Compound	Space group	Case	Method	Remark	top zone-centre optical mode [cm-1]
VP	I41md	-	GGA-PBEsol	without LO-TO splitting	410
NiCuAl₂	No. 123	on the lattice of NiPtAl2	PET-OMat-S (machine-learned potential)	without LO-TO splitting	307
Cs₂KRbAu₄Se₄	No. 44	-	r2SCAN meta-GGA	without LO-TO splitting	230
CsNaSn₂Sb₂	No. 164	-	WC	without LO-TO splitting	145
Nb₄Pt	No. 166	-	PET-OMat-S (machine-learned potential)	without LO-TO splitting	218
Mg₂Pd₂Al	No. 71	+0.5% uniaxial strain along [001]	GGA-PBEsol	without LO-TO splitting	376
LaTi₂InC	No. 123	-	PET-OMat-S (machine-learned potential)	without LO-TO splitting	514
InAl₂GaAsSb₃	No. 6	-	PET-MAD-S 1.6 (machine-learned potential)	without LO-TO splitting	327
LiZrPtIn	F-43m	-	MACE-MPA-0 (machine-learned potential)	without LO-TO splitting	380
silver monohydride	No. 194	-	WC	without LO-TO splitting	1030
Pd3Zn	Pm-3m	-	GGA-PBEsol	without LO-TO splitting	229
HfTi3Si2C6	P3m1	+1.5% biaxial strain in the (0001) plane, other dimensions held	r2SCAN meta-GGA	without LO-TO splitting	794